cubic diamond (C), substitutional Fe impurity (Fe_C), charge +1, spin 1/2, about D2d symmetry, nucleus: C with 4 C at 1.51 to 1.55 Å, 2.56 Å from the atom with the most spin, mean of 8 alike
functional: r²SCAN on HSE06 geometries
Voronoi atomic spin population ρ: 0.003 electrons

O₂ on chd-precovered Ru(101̄5) (1.2 chd/nm²), 1.69 nm² cell, chd: 1,3-cyclohexadiene
functional: optB88-vdW//rev-vdW-DF2
remark: the same calculation in rev-vdW-DF2 missed its lab check on clean surfaces; an adsorbed state may be short-lived; it may split as it lands; the clean surface's cell may differ in width
shift in adsorption energy vs. the clean surface (positive if weaker): 0.15 eV

gaseous GeMe2(NH2)2, name: diaminodimethylgermane
functional: binary-encounter-Bethe (BEB) theory on G0W0 levels//ωB97X-D3(BJ)
remark: not checked against measurements
electron energy at the ionization cross section maximum: 71 eV

Si₀.₅Ge₀.₅(100), with OH on each dimer's Si and H on its Ge, on alternate sides of the row, band of the bend of OH bonded to Si (mixed with the Si-O stretch of OH bonded to Si; motion of the slab's own bonds; one mode per cell) at the reacting site before the step O-H* + MoO2Cl2 → O-MoO2Cl* + HCl, slab model with a cell area of 1.2 nm²
functional: r²SCAN+rVV10
remark: not checked against measurements; one random arrangement of the alloy
infrared band strength per cell for out-of-plane polarisation: 7.8 km/mol

Cl-substituted α-Ga₂O₃ (R-3c) ([Cl] = 1.3×10²¹ cm⁻³, 2.08% of O sites), periodic neutral impurities, r2SCAN lattice of the undoped host, spin-orbit coupling neglected
functional: HSE06 on r²SCAN geometries
remark: this method missed its lab check
EF − EV: 5.846 eV
optical (conductivity) effective mass of electrons: 0.414 mₑ
ħω_p: 2.08 eV

gaseous nitrous oxide (N2O), O atom (bonded to N), isolated-molecule calculation
functional: CCSD(T) with a fixed core hole on r²SCAN+rVV10 geometries
O 1s core-level shift with respect to O bound to 2 H atoms in gaseous H₂O: 1.68 eV

Si–H bond cleavage in the silicon cluster model SiH(SiH₃)F-H by OH⁻ in aqueous solution, 3 added explicit waters, c(etchant) = 1 mol/L, along the associative path
functional: PBE0-D3(BJ)/SMD//B3LYP-D4
remark: this method missed its lab check; another path, with a much lower barrier, may be taken instead; rough, as its top isn't a saddle
overall free-energy barrier ΔG‡ (25 °C, largest climb from the reactants or any earlier minimum): 32.6 kJ/mol
log10 of the pseudo-first-order Eyring rate constant per bond in s⁻¹ at 25 °C and 1 mol/L etchant: 7.1

the reaction H2* + O* → OH* + H* on Al/Ru-terminated RuAl(110)
functional: harmonic transition-state theory on RPBE//rev-vdW-DF2
remark: DFT didn't follow the whole path
log10(kf/s⁻¹) at 200 °C, per site at unit coverages: -1.2
log10(kf/s⁻¹) at 300 °C, per site at unit coverages: 1.2
log10(kf/s⁻¹) at 400 °C, per site at unit coverages: 2.9
log10 of the site-normalized backward rate constant in s⁻¹ at unit coverages, 300 °C: 2.2